barium strontium copper oxide (BaSrCu3O5) (Amm2), under biaxial strain of -2% in the (001) plane
functional: r2SCAN meta-GGA
remark: without LO-TO splitting
top optical phonon: 578 cm⁻¹

SbNS2Cl6 (Immm), under 1.5 GPa
functional: rVV10
remark: without LO-TO splitting
top optical phonon: 1469 cm⁻¹

titanium hafnium tungsten carbide (Ti2Hf3WC3) (P3m1)
functional: DFT (PBEsol)
remark: without LO-TO splitting
top optical phonon: 636 cm⁻¹

intermetallic Mg3Sc2Ru (P4/mmm)
functional: DFT (PBEsol)
remark: without LO-TO splitting
top optical phonon: 292 cm⁻¹